## pristine Ir(111), surface Ir atom (bonded to 9 Ir, and to Ti of the adsorbate; level with the adsorbate-free surface's top heavy atom) beside intact adsorbed TiF4, coverage 0.98 per nm²
PBEsol ΔSCF on r2SCAN+rVV10 geometries results
remark: its lab check passed, but had no case like this
BE(Ir 4f7/2) relative to the Fermi edge with single-line experimental calibration: 60.39 eV
Ir 4f7/2 core-level shift with respect to the substrate line: -0.42 eV